Calculated properties

We ran DFT (LDA) on RbLi2OCl [P4/mmm] and found that its V/N is 18.4 A^3/atom.
We ran N12 on cadmium silicon phosphide chalcopyrite (uniaxial [100] strain of +0.5%) and found that its V/N is 20.5 A^3/atom.
We ran r²SCAN+D4 on CdLiNaO2 [#156] and found that its V/N is 12.2 A^3/atom.
We ran r²SCAN+rVV10 on Al2CNOSc [#166] (uniaxial [11-20] strain of +1.5%) and found that its V/N is 11.2 A^3/atom.
We ran DFT-PBEsol on In4S4SeTe [#44] and found that its V/N is 30.8 A^3/atom.
We ran PET-MAD-S 1.6 (machine-learned potential) on AgPtSb [F-43m] and found that its V/N is 21.0 A^3/atom.
When AgCs4Cu3 [#25] (+2% (001) biaxial strain) is calculated with BEEF-vdW, the V/N is 45.5 A^3/atom.
We ran DFT-PBEsol on Pb2Zn2Se3Te [C2] and found that its V/N is 30.4 A^3/atom.